Formula  Space group  System  Method  Calculated band gap [eV]
Ta$_{6}$AlSiC$_{4}$  P$\bar{6}$m2, no. 187  -  PBEsol  0.00
Sn$_{3}$Si$_{2}$GeSe$_{12}$  P1, no. 1  -  HSE06@PBE  1.75
K2NaBiF6  P4/mmm  -  HSE06@PBE  4.50
MoSeTe  P6$_{3}$mc, no. 186  (0001) in-plane biaxial strain of -1%  GW (G0W0 from PBE)  0.93